Crystal; Symmetry; Case; Method; Near-Fermi-level density of states (DOS, window half-width ≈ 0.4 eV) [states/eV per atom]
tetragonal Hf3Zr2C2N3; I4mm; neutral missing N atom (site 3 of 3), 50-atom supercell; hybrid DFT (HSE06); 0.219
monoclinic scandium digermanide; C2/c; Hf on the Sc site, sublattice concentration 1/10; r²SCAN+SOC; 0.357